* α-cristobalite SiO2(101) with 4.9 F per nm², etch step (*O)SiF3 + ClF3(g) → *OClF2 + SiF4(g) (ClF3 breaking the last Si-O back bond; once the site has reacted with 2 HF), 1.63 nm² cell: HSE06-D3(BJ)//r2SCAN+rVV10 with a CCSD(T) cluster correction (remark: r2SCAN+rVV10 missed its lab check on barriers; a higher saddle may lie on the way; a lower path may exist; other bonds change too; the saddle may be that of another motion) activation energy from the adsorbed state 1.21 eV, E_TS (relative to separated reactants) 0.82 eV, E_a,rev (from adsorbed products) 1.19 eV, overall activation energy (maximum energy rise from any state to any later state, desorption included) 1.21 eV
* H/Ge(110), reaction GaCl3(g) + H* → GaCl2* + HCl(g) (exchange with a surface group; the two bonds swap partners) at a surface Ge atom, 1.36 nm² slab cell: HSE06-D3(BJ)//r2SCAN+rVV10 (remark: not checked against measurements) activation energy from the adsorbed state 1.37 eV, TS energy vs. separated reactants 0.55 eV, E_a,rev (from adsorbed products) 0.93 eV, overall activation energy, largest rise from any state to a later one, with desorption included 1.37 eV